Calculations on rhombohedral S$_{2}$Sn (R-3m) (+4.5% strain applied along the [1-100] axis) with rVV10 yield an energy relative to the unstrained cell of 13.77 meV/atom and a uniaxial stress, positive in tension of 4.043 GPa. With DFT (PBEsol), we obtain for tetragonal AsCa$_{4}$ClSSe (I-4m2) (-0.5% strain applied along the [100] axis) an energy relative to the unstrained cell of 0.218 meV/atom and a uniaxial stress, positive in tension of -0.580 GPa. Calculations on rhombohedral Cd$_{4}$MgTe$_{5}$ (R3m) (+1.5% strain applied along the [1-100] axis) with r2SCAN meta-GGA yield an energy relative to the unstrained cell of 0.977 meV/atom and a uniaxial stress, positive in tension of 0.602 GPa. With r2SCAN meta-GGA, we obtain for trigonal Pb$_{2}$Se$_{2}$SnTe (P-3m1) (biaxial ε$_{∥}$ = +4.5%, (10-10) plane) an energy relative to the unstrained cell of 28.68 meV/atom and a mean in-plane stress, positive in tension of 3.209 GPa. With rigid-ion Morse (force field), we obtain for spinel GeNi$_{2}$O$_{4}$ (biaxial ε$_{∥}$ = +1%, (001) plane) an energy relative to the unstrained cell of 1.701 meV/atom and a mean in-plane stress, positive in tension of 2.643 GPa. With DFT (PBEsol), we obtain for monoclinic KO$_{2}$Rb (C2/c) (+0.75% strain applied along the [001] axis) an energy relative to the unstrained cell of 0.112 meV/atom and a uniaxial stress, positive in tension of 0.239 GPa. With PET-MAD-S 1.6 (machine-learned potential), we obtain for zinc-blende GaSb (+2.4% [001]/[110] shear strain) an energy relative to the unstrained cell of 1.954 meV/atom and a shear stress of 0.904 GPa. Calculations on 3R-MoSe$_{2}$ (R3m) (biaxial ε$_{∥}$ = -1.2%, (0001) plane) with CHGNet 0.3.0+D3(BJ) (machine-learned potential) yield an energy relative to the unstrained cell of 4.427 meV/atom and a mean in-plane stress, positive in tension of -2.849 GPa. With r2SCAN meta-GGA, we obtain for BaCaS2 (R-3m) (-0.8% biaxial strain in the (0001) plane) an energy relative to the unstrained cell of 1.006 meV/atom and a mean in-plane stress, positive in tension of -0.730 GPa. Calculations on magnetite (Fe$_{3}$O$_{4}$) (Fd-3m) (-1.5% strain applied along the [001] axis) with SevenNet-0 (machine-learned potential) yield an energy relative to the unstrained cell of 0.619 meV/atom and a uniaxial stress, positive in tension of -1.156 GPa. Calculations on Li6YLuAs4 (C2/m) (+3% biaxial strain in the (100) plane, other dimensions held) with DFT (PBEsol) yield an energy relative to the unstrained cell of 13.77 meV/atom and a mean in-plane stress, positive in tension of 4.139 GPa. With MACE-MPA-0 (machine-learned potential), we obtain for L12 TiCo3 (Pm-3m) (+1.5% biaxial strain in the (001) plane) an energy relative to the unstrained cell of 1.975 meV/atom and a mean in-plane stress, positive in tension of 1.691 GPa. With DFT (PBEsol), we obtain for trigonal CdMgSTe (P3m1) (+1% strain applied along the [0001] axis) an energy relative to the unstrained cell of 0.474 meV/atom and a uniaxial stress, positive in tension of 0.560 GPa. Calculations on orthorhombic F$_{4}$Pd (Fdd2) (ε$_{biax}$ = +2.4% in the (001) plane, all other strains zero) with MACE-MPA-0+D3(BJ) (machine-learned potential) yield an energy relative to the unstrained cell of 5.377 meV/atom and a mean in-plane stress, positive in tension of 2.655 GPa. With DFT (PBEsol), we obtain for orthorhombic CsHIRb$_{3}$Te (Imm2) (+3% [100]/[010] shear strain) an energy relative to the unstrained cell of 0.707 meV/atom and a shear stress of 0.184 GPa. With r2SCAN meta-GGA, we obtain for zinc-blende AlAs (+1.5% strain applied along the [110] axis) an energy relative to the unstrained cell of 1.845 meV/atom and a uniaxial stress, positive in tension of 1.711 GPa. Calculations on ScAl2N3 (I-4m2) (+2% uniaxial strain along [001]) with SevenNet-0 (machine-learned potential) yield an energy relative to the unstrained cell of 1.743 meV/atom and a uniaxial stress, positive in tension of 2.475 GPa. With BEEF-vdW, we obtain for rhombohedral Cd$_{4}$S$_{2}$SeTe (R3m) (+1.5% strain applied along the [1-100] axis) an energy relative to the unstrained cell of 0.659 meV/atom and a uniaxial stress, positive in tension of 0.593 GPa. With DFT (PBEsol), we obtain for monoclinic GaNbO$_{4}$ (C2/m) (ε$_{biax}$ = +4.5% in the (010) plane, all other strains zero) an energy relative to the unstrained cell of 54.65 meV/atom and a mean in-plane stress, positive in tension of 13.53 GPa. Calculations on rhombohedral As$_{4}$B$_{4}$InN (R3m) (biaxial ε$_{∥}$ = +1.2%, (10-10) plane) with r2SCAN meta-GGA yield an energy relative to the unstrained cell of 4.137 meV/atom and a mean in-plane stress, positive in tension of 3.800 GPa. Calculations on Hf8Rh2AgAu (I4/mmm) (-1% biaxial strain in the (110) plane) with PET-MAD-S 1.6 (machine-learned potential) yield an energy relative to the unstrained cell of 1.619 meV/atom and a mean in-plane stress, positive in tension of -1.384 GPa. Calculations on stannite SnHgCu2Te4 (applied [110]–[001] shear of +2.25%) with r2SCAN meta-GGA yield an energy relative to the unstrained cell of 1.340 meV/atom and a shear stress of 0.628 GPa. With MACE-MPA-0 (machine-learned potential), we obtain for α-SSn (biaxial ε$_{∥}$ = +3%, (001) plane) an energy relative to the unstrained cell of 3.585 meV/atom and a mean in-plane stress, positive in tension of 0.726 GPa. Calculations on tetragonal B$_{2}$GaInN$_{4}$ (I-42m) (+1.6% strain applied along the [001] axis) with r2SCAN meta-GGA yield an energy relative to the unstrained cell of 2.561 meV/atom and a uniaxial stress, positive in tension of 5.818 GPa. Calculations on rhombohedral SeTeZn$_{2}$ (R3m) (biaxial ε$_{∥}$ = +1%, (0001) plane) with SevenNet-0 (machine-learned potential) yield an energy relative to the unstrained cell of 1.332 meV/atom and a mean in-plane stress, positive in tension of 0.814 GPa. Calculations on monteponite (CdO) (biaxial ε$_{∥}$ = +2.4%, (001) plane) with PET-OMat-S (machine-learned potential) yield an energy relative to the unstrained cell of 7.059 meV/atom and a mean in-plane stress, positive in tension of 3.313 GPa. Calculations on orthorhombic InSiTe$_{4}$TlZn (I222) (+1.5% strain applied along the [100] axis) with DFT-LDA yield an energy relative to the unstrained cell of 1.099 meV/atom and a uniaxial stress, positive in tension of 0.909 GPa. Calculations on Pd2In3 (P-3m1) (-1.6% biaxial strain in the (0001) plane) with HSE03 (remark: doubtful: the k-mesh, or the interpolation on it, may be too coarse) yield an energy relative to the unstrained cell of 4.878 meV/atom and a mean in-plane stress, positive in tension of -2.184 GPa. With r2SCAN meta-GGA, we obtain for trigonal AlN$_{3}$ScY (P3m1) (+2.4% strain along [1-100], no Poisson relaxation) an energy relative to the unstrained cell of 7.009 meV/atom and a uniaxial stress, positive in tension of 8.336 GPa. Calculations on trigonal AlAs$_{2}$In$_{5}$P$_{4}$ (P3m1) (biaxial ε$_{∥}$ = +1.6%, (0001) plane) with GFN1-xTB (tight binding) yield an energy relative to the unstrained cell of 4.698 meV/atom and a mean in-plane stress, positive in tension of 1.788 GPa. With DFT (PBEsol), we obtain for Sr4Sb2O (I4mm) (-1% uniaxial strain along [001]) an energy relative to the unstrained cell of 0.397 meV/atom and a uniaxial stress, positive in tension of -0.433 GPa. Calculations on cubic Ag (Fm-3m) (biaxial ε$_{∥}$ = +0.75%, (110) plane) with PET-OMAD-S (machine-learned potential) yield an energy relative to the unstrained cell of 1.024 meV/atom and a mean in-plane stress, positive in tension of 1.296 GPa.